{"formula": "orthorhombic InAlCdO4", "sg": "Imma", "xc": "DFT (LDA)", "formation energy [eV/atom]": -2.38}
{"formula": "orthorhombic Al4WTi", "sg": "Amm2", "xc": "DFT-PBEsol", "formation energy [eV/atom]": -0.21}
{"formula": "trigonal Sn2ScSbSe5", "sg": "P3m1", "xc": "rVV10", "formation energy [eV/atom]": -0.72}
{"formula": "Ga3Al3Sb3BiAs2", "sg": "Cm", "xc": "PET-MAD-S 1.6 (machine-learned potential)", "formation energy [eV/atom]": -0.29}